First-principles data

amorphous In-Ga-Zn oxide (In:Ga:Zn = 1:1:2), O atom (neighbours Ga at 1.96 Å (which has 5 O), Zn at 2.00 Å (4 O), In at 2.06 Å (4 O)), defect-free, quenched sample 8, 1 eV broadening, energy scale calibrated to ZnO's measured peak; r2SCAN with a full core hole (remark: such values missed their lab check; a learned potential made the glass); O K-edge absorption threshold (taken at a cross-section of 0.25 Mb) 530.78 eV; O K-edge XAS centroid (528–548 eV) 538.59 eV; X-ray absorption peak energy Ep (O K edge, 1st of 3 peaks) 534.2 eV; O K-edge absorption peak energy (2nd of 3 peaks) 539.3 eV; O K-edge XAS peak energy E_peak (3rd of 3) 546.5 eV
H interstitial near the HfO2/GaAs(110) interface, 1.9 Å into the GaAs from interface 2, the lower (110) face of GaAs against HfO2, bonded to 1 As + 1 Ga at charge +1, bonded to 1 Ga at charge -1; HSE06 hybrid DFT (remark: one site in one model; shallow levels aren't counted; includes a wider rearrangement of the stack; its depth differs with its charge); equilibrium charge state with EF = E_VBM of GaAs 1 e; lowest-energy charge state with the Fermi level at the GaAs CBM -1 e
aqueous conversion of [Sn(C6H5O2)(H2O)2]⁺ (distorted seesaw, singlet, ligand bound by 1 phenolic O and 1 phenolic OH, protonated at coordinated phenolic O) to [Sn(C6H5O2)(H2O)]⁺ (trigonal pyramidal, singlet, ligand bound by 1 phenolic O and 1 phenolic OH, protonated at coordinated phenolic O), balanced by liquid water; ligand, in any protonation state: catecholate; LC-ωPBE-D3(BJ)/SMD//B3LYP-D4 with no outer waters (remark: not checked against measurements); ΔG° at 25 °C 8.4 kJ mol⁻¹
monoclinic ZrO2 [P21/c], As on Zr's site, net spin 0 μB at charge +1 and 1 μB at charge 0; HISS (remark: one charge is never the lowest (negative U); such values missed their lab check); Eem^vert (e⁻ capture, initial q = +1) 0.27 eV; vertical absorption energy for exciting an electron from the defect at charge 0 to the conduction band 5.03 eV
reaction Al(CH3CH(CH2)CH3)(acac)* → Al(CH3CH(CH2)CH3)* + acac* on Al/Cu-terminated η2-CuAl(001) (axes b < c < a), acac: acetylacetonate; rev-vdW-DF2 (remark: this method puts whole depositions too far uphill); surface reaction energy ΔE, each adsorbate in its own cell 1.25 eV
Ru(0001), with a quarter layer of O in hcp hollows (2×2), recoil ejection of Ru from the surface, kick along the outward normal to the Ru atom, which has 9 Ru-Ru bonds to the surface and lies 1.23 Å below the highest atom, 1.01 nm² cell at 0 K; r2SCAN molecular dynamics (remark: this method missed its lab check on differences between elements' cohesive energies); threshold energy for recoil ejection 7.70 eV; threshold recoil energy divided by the unrelaxed removal energy 1.03
surface reaction SiH2Cl2* → SiH2Cl* + Cl* on silicon-terminated TaSi2(10-12) precovered with 7.9 CH3/nm², supercell area of 1.53 nm²; r2SCAN+rVV10//rev-vdW-DF2 (remark: the same calculation in rev-vdW-DF2 missed its lab check on clean surfaces' barriers; the surface itself rearranges; the layer has a lower arrangement that the search missed; the layer rearranges into a higher form than its reference, and a lower one may exist; the barrier may be far too high, as the top wasn't joined to the reactant; no saddle, as the path falls straight to the products; further bonds break past the saddle); peak energy of the proposed pathway relative to the adsorbed products at infinite separation 3.18 eV
(101) surface of α-cristobalite SiO2 with 4.9 Q³ silanols/nm², band of the O-H stretch of weakly hydrogen-bonded OH bonded to Hf and Si (mixed with the O-H stretch of hydrogen-bonded OH bonded to Si; one mode per cell) at the reacting site after the step O-HfCl3* + HCOOH → O-HfCl2(O2CH)* + HCl (earlier: HfCl4 binds at O-H and loses Cl as HCl), 1.6 nm² surface cell; rev-vdW-DF2 (remark: the product may have lower forms); average bond length for the stretching mode 0.986 Å
diamond (C), tungsten at a substitutional site, charge 0, spin 1, about Td symmetry, nucleus: C with 4 C at 1.53 to 1.55 Å, 4.38 Å from the atom with the most spin, mean of 12 alike; r2SCAN on HSE06 geometries; local spin population from Voronoi analysis 0.001 electrons
bare Ir(111), C atom (in C2H4; bonded to 2 H and C, and to Ir of the surface; one of 2 alike) of the adsorbed product of the step Et* → CH2=CH2* + H* (earlier: Et is adsorbed alone), coverage 0.98 per nm²; PBEsol ΔSCF on r2SCAN+rVV10 geometries (remark: not checked against measurements; the product may have lower forms); work-function-corrected C 1s BE shift (adsorbate-free surface Φ added) relative to C bonded to 3 H and C in gas-phase C2H6 -2.00 eV
Ga-O bond breaking by H3PO4(aq) in Ga2O3 modeled as a GaCl2(H2O)-OGa(OH)2(H2O) cluster, 1 M etchant, 3 more waters treated explicitly, bond from the metal to the incoming group forms first; ωB97M-V/SMD//B3LYP-D4 (remark: this method missed its lab check; a structure keeps a stray imaginary mode; the metal has fewer neighbors than in many solids, so may react far more easily than its film; the metal may hold too few waters; ωB97M-V's barriers on metals are below measured ones; forms with a further bridge, which can be much lower, were left out); gas-phase electronic energy component of the Gibbs free energy of activation at 25 °C 47.1 kJ mol⁻¹; contribution of implicit solvation to the free energy of activation at 25 °C -13.5 kJ mol⁻¹; ZPE correction to the activation free energy at 25 °C -1.8 kJ mol⁻¹; thermal enthalpy component of the free energy barrier at 25 °C -2.3 kJ mol⁻¹; entropic contribution (−TΔS‡) to the Gibbs free energy of activation at 25 °C 5.3 kJ mol⁻¹
the reaction Al(CH3)2Cl* → Al(CH3)2* + Cl* on Al/Co-terminated CoAl(110) precovered with 6.6 CH3 per nm², 0.91 nm² cell; r2SCAN+rVV10//rev-vdW-DF2 (remark: the same calculation in rev-vdW-DF2 missed its lab check on clean surfaces' barriers; the barrier may be too high, as the path starts above the reactants' lowest state; the saddle has no imaginary mode on a rigid slab; the layer rearranges into a higher form than its reference, and a lower one may exist; the slab's lower magnetic state isn't used; the clean surface's value is doubtful); ETS(covered) − ETS(clean), both relative to the gas phase 1.80 eV
a-InGaZnO (In:Ga:Zn = 1:4:1), O atom (neighbours Ga at 1.87 Å (which has 4 O), Ga at 1.89 Å (5 O), Ga at 2.14 Å (6 O)), defect-free quenched configuration #6, spectral broadening 1 eV, measured ZnO peak used as the energy calibration standard; r2SCAN with half a core hole (remark: not checked against measurements; a learned potential made the glass); O K-edge σ_abs at peak 1 of 4 1.13 Mb; σ_abs at O K-edge peak 2 of 4 0.80 Mb; O K-edge XANES intensity at the top of peak 3 of 4 (as a cross section) 0.86 Mb; cross section at the 4th of 4 maxima in the O K-edge XANES 0.46 Mb
monoclinic HfO2 [P21/c], pair made of carbon on the oxygen site and yttrium on the hafnium site, charge 0, spin 1/2, on the O site with 3 Hf at a mean 2.08 Å, about C1 symmetry, nucleus: O with 3 Hf at 2.06 to 2.09 Å, 2.76 Å from the atom with the most spin; r2SCAN on HSE06 geometries; ¹⁷O nuclear quadrupole coupling e²Qq/h -0.79 MHz; local spin population from Voronoi analysis 0.031 electrons
the gas-phase dissociation W(CO)4(PMe3) → W(CO)4 + PMe3; r2SCAN-D4//ωB97X-D3(BJ) (remark: not checked against measurements); 0 K bond dissociation energy 2.23 eV
GeS2 glass, one NH3 molecule, bottleneck geometry for a single cell: centre to nearest atom of the empty glass 2.23 Å, shortest guest–glass separation N···Ge 2.23 Å; r2SCAN+rVV10 (remark: a learned potential made the glass; a lower path may be missing); jump length across the barrier 2.7 Å; largest net host-atom displacement for the hop across the barrier 1.3 Å; hopping barrier for that one jump from its shallower minimum, using coarser settings 0.30 eV; activation energy for that single hop out of the deeper well (coarser computational settings) 0.49 eV
Cl at the Ir(111)/TaN(0001) coincidence interface with N-terminated WC-type TaN, ground-state interstitial site, one solute per 1.02 nm² of interface, 16:13 surface-cell match, rotation angle 13.9°, TaN under 2.7% and 2.7% in-plane strain; r2SCAN meta-GGA (remark: not checked against measurements; an idealized interface, with no sites tried inside the TaN); segregation energy relative to a substitutional site in bulk Ir (negative = favorable segregation) -2.98 eV
HF adsorbed on F-precovered Rh(111) with 9.9 F atoms per nm², supercell area of 1.01 nm²; rev-vdW-DF2 (remark: an adsorbed state may be short-lived); nearest surface Rh distance from adsorbate F 2.16 Å; r(F–H) within the adsorbate 1.06 Å
polar Pca2₁ phase of HfO2 with 6.25 cat.% La and 3.12 cat.% W, fully relaxed Hf29La2WO64 supercell, one special quasi-random structure; r2SCAN meta-GGA; mean static dielectric constant at fixed strain 24.2; static relative permittivity εr along the long axis a at constant strain 20.8; b-axis static k value at fixed strain 27.0; clamped static relative permittivity along the polar axis c 24.7
In2O3 in the amorphous phase, O atom (bonded to 3 In; 3.49 Å from the defect) at interstitial H (charge +1; as a hydroxyl; nearest metals In at 2.7 Å, In at 2.7 Å, In at 2.7 Å, In at 3.2 Å and In at 3.8 Å); r2SCAN meta-GGA (remark: not checked against measurements; a learned potential made the glass; the structure isn't a minimum in HSE06; without the cell's charged background, about 0.2 eV higher per unit of positive charge; with the core hole its sign may differ); initial-state O 1s binding energy relative to the average for oxygen in the defect-free film -0.24 eV; initial-state chemical shift of the O 1s XPS binding energy from the same atom's defect-free value 0.01 eV
bare ZrN(100) surface, ordered monolayer of the thiol C6H6S (R-SH → RS* + ½ H2, R = phenyl), 3.18 molecules/nm², 1 per cell; optB88-vdW on rev-vdW-DF2 geometries (remark: this kind of calculation missed its lab check; such changes were mostly too negative; noisy by about 0.05 eV); ΔΦ 0.89 eV
Mg3CdTe4 [P-43m], bismuth on the tellurium site, ordered phase of the alloy; G0W0 from r2SCAN + r2SCAN+rVV10 relaxation energies (remark: spin-orbit coupling matters here, and is left out; a charge may not be stable; the host's gap may be too narrow; not converged with the cell's size; not checked against measurements); (3+/2+) thermodynamic transition level above the valence band edge 0.40 eV
clean (001) surface of germanium with 2×1 periodicity, reaction SiF4(g) → SiF3* + F* (dissociative adsorption; the two halves go to the two atoms of one dimer) at whichever two nearby dimer atoms give the lowest path (bare Ge and bare Ge), 2.56 nm² supercell; r2SCAN+rVV10; ZPE contribution to the surface reaction barrier Ea, referenced to the adsorbed reactant -0.02 eV; zero-point vibrational contribution to the energy of the activated complex, relative to the separated reactants -0.01 eV; ZPE(adsorbed state before reaction) − ZPE(separated reactants) 0.01 eV; zero-point vibrational energy (ZPVE) correction to the reaction energy of the product relative to the separated reactants 0.00 eV
bare Cu2O(111) surface, B atom (in B2H6; bonded to 3 H, and to O of the surface) of reacted B2H6 (rearranged), adsorption density 0.81 nm⁻²; PBEsol ΔSCF on r2SCAN+rVV10 geometries (remark: not checked against measurements; another termination may be more stable; the surface is metastable, as it has a lower form; includes a rearrangement of the slab; other products may be lower; less sure, as electrons probably drifted into a level that the hole pulls down); B 1s core-level shift (CLS) from the line of B with bonds to 4 H and to B in gas-phase B2H6 -1.81 eV
HfAl2O5 glass, reaction Hf-O + NH3 → Hf-NH2 + H-O of one molecule with one Hf-O bond, single site chosen for a low-energy product: bond length 1.96 Å, Hf under attack with 6 O neighbors, departing O with 2 Hf neighbors and a bond angle of 139°; transition-state theory on r2SCAN+rVV10 (remark: not checked against measurements; a learned potential made the glass; other bonds change too; the search is unsure in glasses with a metal; leaves out any barrier to the bond's final parting; no tunnelling or back reaction); decadic logarithm of the rate in s⁻¹, normalised per bond, with the dissolved molecules in equilibrium with 1 bar of gas at 400 °C -9.8; decadic logarithm of the rate in s⁻¹, normalised per bond, with the dissolved molecules in equilibrium with 1 bar of gas at 900 °C -3.7
gaseous PHF2, name: difluorophosphine; binary-encounter-Bethe (BEB) theory on G0W0 levels//ωB97X-D3(BJ) (remark: not checked against measurements); total electron-impact ionization cross section at 100 eV 5.56 Å²; total electron-impact ionization cross section at 200 eV 4.84 Å²; total electron-impact ionization cross section at 500 eV 3.07 Å²; total electron-impact ionization cross section at 1000 eV 1.92 Å²
amorphous Ga-Zn oxide (Ga:Zn = 1:5), Ga atom (bonded to 4 O; 3.41 Å from the defect) at an O vacancy (charge 0; the missing O was bonded to 2 Ga and 1 Zn; nearest metals Ga at 1.5 Å, Ga at 1.5 Å, Zn at 2.1 Å, Zn at 3.0 Å and Zn at 3.4 Å); LAK on r2SCAN geometries (remark: such values missed their lab check; a learned potential made the glass; the sign means little, as η is near 1); ⁷¹Ga quadrupolar coupling constant C_Q -20.8 MHz
bilayer of H-MoSTe (S-Mo-Te from the bottom) on H-MoSTe (Te-Mo-S from the bottom) in AbA BcB stacking, anion positions in capital letters, lowest atomic plane first; HSE06 on r2SCAN+rVV10 geometries (remark: not checked against measurements); valence band maximum at the Γ point with respect to the top-surface vacuum level -4.011 eV; layer 1 contribution to the VBM (layers counted from the bottom) 47 %; layer 2 contribution to the VBM (layers counted from the bottom) 53 %; conduction band minimum at K relative to the top vacuum level -3.303 eV; contribution of layer 1 from the bottom to the conduction band minimum 100 %; contribution of layer 2 from the bottom to the conduction band minimum 0.00 %
a-InGaZnO (In:Ga:Zn = 5:1:6), Zn atom (bonded to 4 O; 3.74 Å from the defect) (the lower in coupling of 2 such) at interstitial H (charge -1; as a hydroxyl; nearest metals Zn at 2.5 Å, Zn at 2.6 Å, Ga at 2.7 Å, In at 2.7 Å and In at 2.8 Å); HSE06 on r2SCAN geometries (remark: such values missed their lab check; a learned potential made the glass; it may ionize in a larger cell; metals trap two of the electrons, and in HSE06 such forms are almost never as stable as charge +1; includes a lasting rearrangement of the glass; the sign means little, as η is near 1); ⁶⁷Zn quadrupole coupling constant (C_Q) 25.1 MHz
GaN, pair made of beryllium on the gallium site and zinc on the gallium site, charge -1, spin 1/2, about C1 symmetry, nucleus: Ga with 4 N at 1.93 to 1.96 Å, 1.96 Å from the atom with the most spin; DD-PBE0 on HSE06 geometries (remark: the isotropic part lacks core polarization); Fermi contact term for ⁶⁹Ga -90.6 MHz; ⁶⁹Ga anisotropic hyperfine parameter b (A∥ = a + 2b) 2.57 MHz
AlN, pair made of calcium on the aluminum site and yttrium on the aluminum site, q = +1, S = 1, approx. Cs point group; r2SCAN on HSE06 geometries; spin population summed over all Al atoms -0.01 electrons; spin population summed over all Ca atoms 0.10 electrons; spin population summed over all N atoms 1.91 electrons; spin population summed over all Y atoms 0.00 electrons
outward diffusion of Cl at the Si-terminated IrSi(011) surface, axes b < a < c, 1.3 Cl atoms/nm², from its most stable site 2.15 to 4.3 Å deep to that up to 2.15 Å deep; r2SCAN+rVV10 on rescaled rev-vdW-DF2 geometries (remark: not checked against measurements; a whole plane shifted sideways, so it may depend on the slab's size; metastable, as a structure with a displaced host atom lies lower; the saddle leads to a state with a displaced host atom; not the effective barrier, as the route passes a lower minimum that would trap the atom); saddle-point energy relative to the initial site, ZPE not included 1.33 eV